First-principles data

r²SCAN run on Zr-Co-Zn compound Zr₂Co₂Zn₃ (No. 12) finished: electrons per atom (filled shells, Zr 4d) = 3.4, band centre from the Fermi level (filled shells, Zr 4d) = -2.13 eV, electrons per atom (filled shells, Co 3d) = 7.9, band centre from the Fermi level (filled shells, Co 3d) = -2.19 eV, electrons per atom (filled shells, Zn 3d) = 9.9, band centre from the Fermi level (filled shells, Zn 3d) = -7.44 eV
r2SCAN+rVV10 run on lithium barium thulium telluride LiBaTmTe₃ (No. 63) finished: electron mass (along a) = 0.26 m_e, electron mass (along b) = 0.54 m_e, electron mass (along c) = 0.74 m_e
r2SCAN+U run on LuVO3 (Pnma) finished: bulk over shear modulus = 2.14, longitudinal sound speed = 6.31 km/s, transverse sound speed = 3.39 km/s, mean sound speed = 3.78 km/s, Debye temperature = 507 K, minimum lattice thermal conductivity = 1.5 W/(m K)
r²SCAN run on Na₃Pr(BO₃)₂ (No. 14) finished: distance to the next valence band = 0.00 eV
r2SCAN+rVV10 run on lanthanum cobalt platinum bromide La₆CoPt₂Br₃ (No. 12) finished: volume = 29.5 Å³ per atom
r²SCAN run on ZrMn4P2 (P42/mnm) finished: interband ε2 (3 eV) = 14, interband ε2 (5 eV) = 10
r²SCAN run on sodium plutonium oxide Na₆PuO₆ (No. 148) finished: magnetisation = 0.13 T
r2SCAN+U run on Ni3CoF8 (C222) finished: mean Bader charge (Ni) = 1.50 e, mean Bader charge (Co) = 1.53 e, mean Bader charge (F) = -0.75 e